We ran DFT-PBEsol on S on O's site in beta-Ga2O3 [C2/m] (threefold (two octahedral Ga neighbors) O site, charge +2, S relaxed off the site) and found that its shortest S–O distance among the neighbors of S and of its initial site is 1.68 angstrom, its S–O bond-stretching force constant (closest O atom among the neighbours of S and of its original site) is 17.5 eV/Å², its shortest S–Ga distance among the neighbors of S and of its initial site is 2.25 angstrom, its S–Ga bond-stretching force constant (closest Ga atom among the neighbours of S and of its original site) is 8.8 eV/Å², its distance r(S–Ga) to the 2nd nearest of the Ga atoms adjacent to S or to its site before relaxation is 2.35 angstrom and its S–Ga stretching force constant for the 2nd nearest Ga atom among the neighbors of S and of its initial site is 5.8 eV/Å².